First-principles data

Formula & Symmetry & System & Functional & Remark & Result \\
\hline
B2 PdSc & - & - & G0W0 from r2SCAN & - & τ$_e$ at 2 eV (G₀W₀) 3.37 fs; G0W0 electron inelastic scattering length at 2 eV 1.2 nm; G0W0 electron inelastic scattering length at 5 eV 0.5 nm; inelastic lifetime τ of 2 eV holes in the G0W0 approximation 4.6 fs; hole IMFP at 2 eV (G0W0) 3.3 nm \\
Pd$_4$CaSi$_3$ & P2$_1$/m & - & DFT-r2SCAN & - & bulk modulus K 129 GPa \\
Heusler InCu$_2$Ho & - & - & r2SCAN+rVV10 & 4f moments left out & magnetic moment per atom 0.00 Bohr magnetons per atom \\
Sc2Co & I4/mcm & (211) surface & DFT-r2SCAN & - & E$_{surf}$ 1.15 J m-2 \\
LiSn4Se8 & F-43m & - & r2SCAN+rVV10, Reuss's bound at 300 K & - & r2SCAN Reuss-averaged bulk modulus at 300 K 41.0 GPa \\
SnGaCuSe$_4$ & I-4 & - & DFT-r2SCAN & - & lattice thermal conductivity along the most conductive direction at 300 K (BTE, r2SCAN) 6.07 W/m-K \\
Bi3W2SbO12 & P1 & - & DFT-HSE06 & - & calculated direct gap E$_g$^dir 2.96 eV \\
BaGe2O5 & Cmce & - & G0W0 from r2SCAN (with r2SCAN's spin-orbit coupling added) & - & calculated direct QP gap (G₀W₀+SOC) 4.63 eV; calculated energy difference between the lowest direct and fundamental quasiparticle gaps (G₀W₀ including spin–orbit coupling) 0.00 eV \\